DFT results

Compound & Space group & System & Theory & Remark & Result \\
\hline
CdSnCl$_{6}$ & R$\bar{3}$ & - & DFT (LDA) & - & mean electron effective mass 0.42 m_e \\
Mg$_{2}$Ir$_{2}$Al & Immm & (100) facet, 7.8 Å thick & DFT (r2SCAN) & - & density of states within about 0.2 eV of the Fermi level 0.629 states/eV per atom \\
Pd$_{5}$Au$_{2}$Te & I4/mmm & (100) facet, 8.1 Å thick & PET-OMAD-S (machine-learned potential) & - & surface energy 1.31 J/m2 \\
Ir7In & Fm-3m & neutral Ir-on-In antisite, 32-atom cell, In-rich & DFT (LDA) & doubtful & formation energy -0.17 eV \\
Ga$_{4}$Al$_{2}$N$_{3}$P$_{3}$ & P2 & neutral vacancy on the Al sublattice (site 2 of 2), 24-atom supercell, referenced to the pure elements & SevenNet-l3i5+D3(BJ) (machine-learned potential) & - & formation energy 2.57 eV \\
Sr$_{2}$FeTaO$_{6}$ & P2$_{1}$/c & (010) facet, 11.2 Å thick & hybrid DFT (HSE06) & not the ground state & surface energy 1.21 J/m2 \\
SrCaZr$_{2}$N$_{4}$ & Imma & - & DFT (r2SCAN) & - & volume 13.9 Å³/atom \\
Sc$_{3}$Au$_{2}$Cu & P4/mmm & (101) facet, 12.6 Å thick & HSE12s & - & work function 3.46 eV \\